| Formula | System | Theory | Remark | Free-surface segregation energy from a substitutional site in bulk Cu (negative if bound) (solute left where the cleavage finds it) [eV] |
|---|---|---|---|---|
| Re at the Σ5 (210)[001] symmetric tilt grain boundary in fcc Cu | one solute atom per 0.86 nm² | r²SCAN | not checked against measurements | 1.21 |